Calculated properties

We ran HSE06 with spin–orbit coupling on holes in β-MoGe2 in I4/mmm and found that its thermoelectric power at 600 K and a carrier density of 1e+18 cm⁻³ is -4 uV/K, its thermoelectric power at 600 K and a carrier density of 1e+19 cm⁻³ is -4 uV/K, its thermoelectric power at 600 K and a carrier density of 1e+20 cm⁻³ is -1 uV/K and its thermoelectric power at 600 K and a carrier density of 1e+21 cm⁻³ is 17 uV/K.
When p-type carriers in Sb$_{2}$O$_{2}$(SO$_{4}$) in #18 is calculated with r2SCAN with spin–orbit coupling, the thermoelectric power at 600 K and a carrier density of 1e+18 cm⁻³ is 763 uV/K, the thermoelectric power at 600 K and a carrier density of 1e+19 cm⁻³ is 564 uV/K, the thermoelectric power at 600 K and a carrier density of 1e+20 cm⁻³ is 366 uV/K and the thermoelectric power at 600 K and a carrier density of 1e+21 cm⁻³ is 168 uV/K.